DFT results

Task: estimate the transition-state theory on r2SCAN+rVV10 result for HfCl4 adsorbed on a full inhibitor layer of 1-hexene (bound by BuCHCH2 → C6H11* + ½ H2; 2.7 per nm²) on clean (111) facet of Cu (supercell area of 1.48 nm²) (remark: not checked against measurements; with estimated vibrations).
Answer: activation energy for molecular desorption from the Arrhenius equation at 250 °C 0.51 eV, log10 of the pre-exponential for desorption of the adsorbed molecule without reaction, in s⁻¹, at 250 °C 16.5, log10 of the first-order rate constant for molecular desorption in s⁻¹ at 150 °C 10.3, log10 of the first-order rate constant for molecular desorption in s⁻¹ at 250 °C 11.5 and log10 of the first-order rate constant for molecular desorption in s⁻¹ at 350 °C 12.3